DFT results

1. ordered Cd0.5Hg0.5O (Pmma), (1+1) SL: r2SCAN+D4 R at 589 nm 26.01 %, RI at 589 nm 2.902, k at 589 nm 0.681, RI at 193 nm 1.735, k at 193 nm 0.944
2. Ga4N2PAs (Amm2): PBEsol R at 589 nm 29.27 %, RI at 589 nm 3.288, k at 589 nm 0.454, RI at 193 nm 2.044, k at 193 nm 2.613
3. Al2YLaO6 (P4/mmm), (2+2) SL: evGW0@r2SCAN R at 589 nm 10.94 %, RI at 589 nm 1.988, k at 589 nm 0.000
4. NiMnSe2 (P-4m2): r2SCAN R at 589 nm 36.56 %, RI at 589 nm 2.587, k at 589 nm 1.857, RI at 193 nm 1.465, k at 193 nm 1.405